Calculated properties

According to r2SCAN on r2SCAN+rVV10 geometries, a free-standing (001) film of 4 cation layers cut from tetragonal (P42/nmc) Hf0.5Zr0.5O2 (indexed on a 3.6 × 3.6 × 5.2 Å cell, Hf and Zr in alternate planes, bare) (remark: not checked against measurements) has an energy of the parent bulk crystal relative to the bulk monoclinic (P21/c) phase of 113.7 meV per cation. According to PBEsol on r2SCAN+rVV10 geometries, a freestanding polar orthorhombic (Pmn2_1) HfO2 (011) slab with 5 cation layers (indexed on a 3.4 × 5.1 × 3.8 Å cell, 1×2 cell, with 1 × (O²⁻ added on the positive face and O²⁻ taken off on the negative face) per 87 Å² cell) (remark: not checked against measurements) has an energy of the parent bulk crystal relative to the bulk monoclinic (P21/c) phase of 115.1 meV per cation. According to LDA on r2SCAN+rVV10 geometries, a free-standing (101) film of 6 cation layers cut from polar orthorhombic (Pca21) ZrO2 (polar axis c, bare) (remark: not checked against measurements) has an energy of the parent bulk crystal relative to the bulk monoclinic (P21/c) phase of 40.1 meV per cation.